Calculated properties

When Ge₂BiGaTe₅ (No. 156) is calculated with LDA (VWN), the DOS near EF (about ±0.2 eV) is 0.385 states/eV per atom.
When NbWS₂Te₂ (No. 156) (uniaxial strain ε = +1.6% along [11̄00]) is calculated with PBE+D3(BJ), the DOS near EF (about ±0.2 eV) is 0.638 states/eV per atom, the ΔE vs. the undeformed cell is 2.277 meV/atom and the stress along the uniaxial loading direction (positive for tension) is 2.284 GPa.
We ran DFT-PBEsol on TaHf2V2N5 (R3m) (at 4 GPa) and found that its DOS near EF (about ±0.2 eV) is 0.608 states/eV per atom.
When TaW₂Ti (No. 47) is calculated with DFT-PBEsol, the DOS near EF (about ±0.2 eV) is 1.212 states/eV per atom, the mean Fermi velocity ⟨vF⟩ is 4.528 10⁵ m/s, the polarization-averaged intraband plasma energy is 7.493 eV and the direction-averaged ρλ is 5.049 10⁻¹⁶ Ω m².
When ZrReS4 (P-6m2) (at 2 GPa) is calculated with DFT-PBE, the DOS near EF (about ±0.2 eV) is 0.617 states/eV per atom.
When α-tungsten disilicide ((001) biaxial strain, ε = -1.5%) is calculated with DFT (r2SCAN), the DOS near EF (about ±0.2 eV) is 0.072 states/eV per atom.
When InLiO (No. 123) ((110) biaxial strain, ε = +1.5%) is calculated with DFT (LDA), the DOS near EF (about ±0.2 eV) is 0.158 states/eV per atom.
When Sr₂GaPN₄ (No. 99) is calculated with DFT-PBE, the DOS near EF (about ±0.2 eV) is 0.255 states/eV per atom.
We ran DFT (LDA) on vanadium(III) chloride (No. 148) (pressure: 2 GPa) and found that its DOS near EF (about ±0.2 eV) is 0.866 states/eV per atom, its spin polarisation near the Fermi level is 100 % and its largest on-site spin moment is 1.653 μ_B.
When SnSi3 (P3m1) is calculated with DFT (LDA), the DOS near EF (about ±0.2 eV) is 0.091 states/eV per atom.
When VMoZn6 (P4/mmm) (+1.6% biaxial strain in the (100) plane) is calculated with PW91, the DOS near EF (about ±0.2 eV) is 0.319 states/eV per atom.
We ran DFT (r2SCAN) on InVCSn (P3m1) and found that its DOS near EF (about ±0.2 eV) is 0.488 states/eV per atom, its mean Fermi velocity ⟨vF⟩ is 4.119 10⁵ m/s, its spin polarisation near the Fermi level is 38.29 % and its largest on-site spin moment is 1.685 μ_B.